{"formula": "diamond (C)", "case": "Li_C, charge 0, spin 3/2, about C3v symmetry, nucleus: Li with 4 C at 1.74 to 1.78 Å, part of the defect, 1.74 Å from the atom with the most spin", "xc": "HSE", "A(⁷Li) principal value (smallest in magnitude) [MHz]": -3.48, "A(⁷Li) principal value (middle in magnitude) [MHz]": -5.36, "⁷Li principal hyperfine coupling constant of largest magnitude [MHz]": -5.36}